- Ir₂CuAl₄ (space group R-3m, #166): RPA@r2SCAN formation enthalpy -0.71 eV per atom
- NbRuO4 (space group Cmmm), on the lattice of NbGeO4: v2-sregTM electronic density of states near the Fermi level (within about 0.2 eV) 0.412 states/eV per atom, spin polarisation near the Fermi level -34.35 %, largest on-site spin moment 0.811 μB